Zr-Au-In compound ZrAuIn in P6₃mc, hexagonal | r2SCAN-L | V/N: 21.3 A^3/atom
Pd-Zn compound PdZn₃ in P6₃/mmc, hexagonal | optB86b-vdW | V/N: 14.1 A^3/atom
magnesium mercury zinc telluride (MgHgZn₂Te₄) in I4̄2m, tetragonal | AM05 | V/N: 32.2 A^3/atom
LiGeP in P3m1 | DFT (PBEsol) | V/N: 18.6 A^3/atom